SnSi2Ge in Imm2 | HSE06 | heat of formation 0.14 eV/atom
Au₃Cu₂In in P6̄m2 | mBEEF (remark: doubtful: it includes the strain energy of another functional's geometry) | heat of formation 0.06 eV/atom
RuIr₃ in Pmmm | PBEsol | heat of formation -0.03 eV/atom
TaW2Ge6 in C222 | HSE06 (remark: doubtful: it includes the strain energy of another functional's geometry) | heat of formation 0.02 eV/atom
MgBeZn₂S₄ in R3m | r²SCAN | heat of formation -1.17 eV/atom
Ru3As7P5 in P1 | HSE06 | heat of formation -0.43 eV/atom
GaBrI₂ in P1̄ | MS-PBEl (remark: doubtful: it includes the strain energy of another functional's geometry) | heat of formation -0.64 eV/atom
Cs₂CdCl₂Br₂ in I4/mmm | HSE06 | heat of formation -1.70 eV/atom
Cd₄ZnSTe₄ in R3m | PBEsol | heat of formation -0.40 eV/atom
SnSc2Se4 in R-3m | rVV10 | heat of formation -1.27 eV/atom
CsKRb₃F₅ in Cm | LDA (remark: doubtful: it includes the strain energy of another functional's geometry) | heat of formation -2.86 eV/atom
PdAuSn₄ in P4/mmm | LDA | heat of formation -0.28 eV/atom
Pb₂Zn₂S₃Se in R3̄m | mBEEF (remark: doubtful: it includes the strain energy of another functional's geometry) | heat of formation -0.42 eV/atom
HgInSbSe in R3m | PBEsol | heat of formation -0.16 eV/atom
C₇Ge₄Si in P3m1 | r2SCAN+SOC | heat of formation 0.80 eV/atom
Ba₂MgO₃ in Immm | HSE06 | heat of formation -2.39 eV/atom
Sr₂Y in I4/mmm | MACE-MPA-0 (machine-learned potential) | heat of formation 0.18 eV/atom
Zr₄Cd in I4/mmm | SG4 | heat of formation -0.07 eV/atom
ZnIn2Te2Se2 in C2 | PBEsol | heat of formation -0.43 eV/atom
CuAgCdSiTe4 in I-4 | PBEsol | heat of formation -0.13 eV/atom
MgHgCd₂Te₄ in Cm | LDA | heat of formation -0.35 eV/atom
NbWSnP in Imm2 | TM | heat of formation -0.23 eV/atom
HfTiIr₄Zn₂ in P4/mmm | PBEsol | heat of formation -0.68 eV/atom
Ti₃Co₂IrAl₆ in Cmmm | MS0 | heat of formation -0.61 eV/atom
BaAg2P2 in I4/mmm | optB88-vdW | heat of formation -0.50 eV/atom
SOI₂ in P2₁/m | PBEsol+D3(BJ) | heat of formation -0.66 eV/atom
Al₂C in P6₃/mmc | LDA (remark: doubtful: it includes the strain energy of another functional's geometry) | heat of formation -0.04 eV/atom
Hf3MoN4 in Pmm2 | r2SCAN+rVV10 | heat of formation -1.63 eV/atom
LiNbO3-type ZnPbO₃ | AM05 | heat of formation -1.03 eV/atom
Zr₅AlC₂ in P6̄m2 | HSE06 (remark: doubtful: it includes the strain energy of another functional's geometry) | heat of formation -0.67 eV/atom
Ba₂Ca₂P₂O in I4/mmm | SCAN | heat of formation -1.91 eV/atom
Mg₄P₂O in I4/mmm | LDA | heat of formation -1.30 eV/atom